Computed values

When the reaction [C2H3O2]* + Hf(MeCp)2Me(OMe) → Me* + [C2H3O2]Hf(MeCp)2(OMe) (Hf(MeCp)2Me(OMe) = methoxo(methyl)bis(methylcyclopentadienyl)hafnium) at a full inhibitor layer of acetic acid (bound by AcOH + OH* → C2H3O2* + H2O; 3.4 per nm²), less one molecule per cell, on amorphous SiO2 with 4.1 OH per nm² (1.45 nm² cell, gas at 10 Pa) is calculated with transition-state theory on optB88-vdW//r2SCAN+rVV10 (remark: not checked against measurements; an unconfirmed saddle; one patch of a glass that a learned potential made; the slab has a lower form; with estimated vibrations), the log10 of the rate constant of the reaction from the adsorbed state in s⁻¹ (250 °C) is -7.2. When an excess Ru atom in non-crystalline ZrO<sub>2</sub> (charge +2, Fermi level at mid-gap, mean over cells' lowest sites) is calculated with r2SCAN+rVV10 on r2SCAN geometries (remark: not checked against measurements; a learned potential made the glass), the solution energy (against bulk Ru) is 1.45 eV and the solution energy (against a free Ru atom) is -5.22 eV. When gaseous HfCl3I⁻ (doublet, anion of: trichloroiodohafnium) is calculated with ωB97X-D3(BJ), the Hirshfeld charge on the Hf atom is 0.31 e, the Hirshfeld charge on each Cl atom is -0.33 e, the Hirshfeld charge on the I atom is -0.34 e, the Hirshfeld spin population on the Hf atom is 0.83, the Hirshfeld spin population on each Cl atom is 0.04 and the Hirshfeld spin population on the I atom is 0.06. We ran r2SCAN+rVV10 on TaCl<sub>5</sub> on Si<sub>0.5</sub>Ge<sub>0.5</sub>(100)-(2×1):H, one H on every dimer atom (coverage 0.82 per nm², intact) (remark: one random arrangement of the alloy) and found that its deformation energy of the surface is 0.10 eV, its deformation energy of the adsorbate is 0.21 eV, its interaction energy of the deformed adsorbate and surface is -1.12 eV, its nonlocal dispersion term of the adsorption energy is -0.44 eV, its zero-point energy change on adsorption is 0.01 eV and its highest harmonic wavenumber of the adsorbate is 400 cm-1.